Computed values

Calculations on Zr on Bi's site in Bi10O12(SeO4)3 (space group C2) (site 4c at 0.08 0.5 0.59, in equilibrium with the phases into which the crystal would decompose) with r2SCAN with HSE06 band edges yield a ΔHf (EF = E_VBM + Eg/2) of 1.19 eV.
Calculations on F on the Se site (F_Se) in MgBeSe2 (space group I-42d, No. 122) (in the growth environment that most promotes this defect) with r2SCAN with HSE06 band edges yield a ΔHf (EF = E_VBM + Eg/2) of 1.22 eV.
With r2SCAN with HSE06 band edges, we obtain for interstitial S in CuAlS2 (space group P-4m2) (in the growth that favours it most) (remark: further charges may be stable) a ΔHf (EF = E_VBM + Eg/2) of 2.56 eV.
Calculations on Sb on Al's site in Al2SbAs (space group P-4m2) (in the growth that favours it most) with r2SCAN+rVV10 with HSE06 band edges yield a ΔHf (EF = E_VBM + Eg/2) of 1.62 eV.
With r2SCAN with HSE06 band edges, we obtain for F on the O site (F_O) in Sr2CaWO6 (space group P21/c, No. 14) (Wyck. 4e, frac. coords 0.27 0.73 0.45, defect's lowest-energy growth limit) (remark: further charges may be stable) a ΔHf (EF = E_VBM + Eg/2) of -0.70 eV.
With r2SCAN+rVV10 with HSE06 band edges, we obtain for interstitial H in Mg2P2Se6 (space group R-3) (in the growth that favours it most) a ΔHf (EF = E_VBM + Eg/2) of 1.57 eV.
With r2SCAN with HSE06 band edges, we obtain for Se on the Ga site (Se_Ga) in ZnGa2Se4 (space group P-42m, No. 111) (in the growth environment that most promotes this defect) a ΔHf (EF = E_VBM + Eg/2) of 1.73 eV.
Calculations on As on S's site in AgAlP2S6 (space group Fdd2) (site 16b at 0.01 0.28 0.84, in the growth that favours it most) with r2SCAN with HSE06 band edges yield a ΔHf (EF = E_VBM + Eg/2) of 1.37 eV.